Calculated properties

Hf-doped wurtzite Al0.75Sc0.25N with Hf on 6.25% of cation sites and charge-compensating vacancies on 2.08% of cation sites (σ = 0, single SQS configuration, Al32Sc12Hf3N48) was studied in LDA, where its open-circuit longitudinal sound velocity along the c axis equals 8.09 km/s.